ZB AsGa, N–vacancy defect pair (N_As–V_Ga), charge -2, spin 1/2, about C1 symmetry, nucleus: As with 3 Ga at 2.44 to 2.47 Å, with the most spin | DD-PBE0 on HSE06 geometries | ⁷⁵As NQCC 45.2 MHz | net unpaired spin inside the atomic Voronoi polyhedron 0.266 electrons